Calculations on CuSe₇SnY₃ [P6₃] with r2SCAN yield an atomic volume of 24.5 Å^3/atom.
Calculations on Mn2HfGe4O12 [P4/nbm] with r2SCAN+U yield a formation enthalpy of -2.29 eV/atom.